[HSE06 on r2SCAN geometries] underdense amorphous InGaZnO₄ of density 4.75 g/cm³, H atom (neighbours Ga at 1.67 Å (which has 3 O), In at 1.99 Å (4 O); nearest O at 2.66 and 2.67 Å) at an O vacancy holding one H (charge +1; as H on metal; the missing O was bonded to 2 In and 1 Ga; nearest metals Ga at 1.9 Å, In at 2.1 Å, In at 2.5 Å, Ga at 3.3 Å and In at 3.7 Å) (remark: such values missed their lab check, which had only other elements; a learned potential made the glass): ²H quadrupole coupling constant C_Q = 0.063 MHz, asymmetry parameter η of the electric field gradient tensor = 0.38